Simulation summary

CH adsorbed on Ru(0001) precovered with 5.9 N per nm², 1.02 nm² cell by rev-vdW-DF2 (remark: this method missed its lab check on clean surfaces) -> ΔE_form (ref. CH4(g) and H2(g)) 0.99 eV, adsorption energy relative to that on the clean surface (positive = destabilized) 0.56 eV
O interstitial defect in amorphous InGaZnO4, peroxide site, distances for charge 0: r(Ga–O_a) = 1.95, 2.16 Å, r(Zn–O_b) = 1.99 Å, r(Ga–O_b) = 2.03 Å, EC − EF = 0, ref. ½O2 by DD-PBE0 (remark: a learned potential made the glass; not checked against measurements, and a related check on crystals missed; a single hole may be bound too weakly; one site in one model; includes a lasting rearrangement of the glass) -> E_f (q = -1) 0.25 eV
CHCH(C)O_ads on molybdenum (111) by optB88-vdW//rev-vdW-DF2 (remark: the same calculation in rev-vdW-DF2 missed its lab check) -> formation energy relative to CH4(g), H2O(g) and H2(g) 1.95 eV
CNC(CH2)NC on O/Rh(111) at an O precoverage of 9.9 atoms/nm², surface cell area 1.01 nm² by r²SCAN+rVV10//rev-vdW-DF2 (remark: the same calculation in rev-vdW-DF2 missed its lab check on clean surfaces; the layer rearranges into a higher form than its reference, and a lower one may exist; the search may have missed a lower arrangement of the layer; the slab's lower magnetic state isn't used) -> formation energy relative to CH4(g), NH3(g) and H2(g) 8.40 eV, adsorption energy relative to that on the clean surface (positive = destabilized) 1.73 eV
nitrogen substituting for oxygen in amorphous indium gallium zinc oxide (In:Ga:Zn = 10:1:1), EF = EC, relative to ½N2 and ½O2, O site with In neighbors at 2.11, 2.18, 2.20 and 2.44 Å in the pristine host by HSE06 (remark: a learned potential made the glass; not checked against measurements, and a related check on crystals missed; a single hole may be bound too weakly; one site in one model) -> E_f (q = 0) 4.66 eV